First-principles data

At the r2SCAN+rVV10 on rescaled r2SCAN geometries level, Cl trapped at a vacancy of N in TaN [P-62m] (Cl next to 5 Ta and 4 N) (remark: not checked against measurements; the small cell strains the interstitial, raising its energy) shows a binding energy of interstitial chlorine to the vacancy excluding ZPE (positive for attraction) of 3.63 eV and a zero-point-corrected vacancy binding energy E_bind of interstitial Cl (ZPE from r2SCAN, positive when binding is favorable) of 3.63 eV.
At the DFT-r2SCAN level, Cl bound to the Sc vacancy in ScAl [Pm-3m] (Cl adjacent to 1 Al and 4 Sc, one Al_Sc antisite formed by Al vacating its own site) (remark: not checked against measurements) shows a binding energy of interstitial chlorine to the vacancy excluding ZPE (positive for attraction) of 1.10 eV and a vacancy trapping energy of interstitial chlorine with zero-point correction (positive when trapping is favorable) of 1.11 eV.
At the DFT-r2SCAN level, Cl trapped at a vacancy of Ru in RuAl [Pm-3m] (Cl next to 8 Al and 3 Ru) (remark: not checked against measurements) shows a binding energy of interstitial chlorine to the vacancy excluding ZPE (positive for attraction) of 3.53 eV and a vacancy trapping energy of interstitial chlorine with zero-point correction (positive when trapping is favorable) of 3.58 eV.
At the r2SCAN+rVV10 on rescaled r2SCAN geometries level, Cl bound to the Rh vacancy in rhodium aluminide [Pm-3m] (Cl coordinated by 8 Al and 5 Rh) (remark: not checked against measurements; the small cell strains the interstitial, raising its energy) shows a binding energy of interstitial chlorine to the vacancy excluding ZPE (positive for attraction) of 4.49 eV and a zero-point-corrected vacancy binding energy E_bind of interstitial Cl (ZPE from r2SCAN, positive when binding is favorable) of 4.53 eV.